isolated W adatom on Ru(0001) with 25% Zn in the top layer
functional: r2SCAN+rVV10
remark: this method missed its lab check on metal adatoms; the slab's magnetism may be an artefact; the added element's arrangement is assumed
energy of adsorption from the free atom (negative for stable adsorption): -6.849 eV

single Y adatom on a MoTe2 monolayer
functional: HSE06+D3(BJ)//r2SCAN+rVV10
remark: the same calculation in r2SCAN+rVV10 missed its lab check on metal adatoms
energy of adsorption from the free atom (negative for stable adsorption): -2.117 eV

lone W adatom on Al(111) with W substituting for one in four surface-layer atoms
functional: PBEsol
remark: the same calculation in r2SCAN+rVV10 missed its lab check on metal adatoms; the adatom is partly embedded, or the surface buckles under it; the added element's arrangement is assumed
energy of adsorption from the free atom (negative for stable adsorption): -6.411 eV

Au₁ on H-passivated diamond(111) (one H per top C atom)
functional: HSE06+D3(BJ)//r2SCAN+rVV10
remark: the same calculation in r2SCAN+rVV10 missed its lab check on metal adatoms
energy of adsorption from the free atom (negative for stable adsorption): -0.515 eV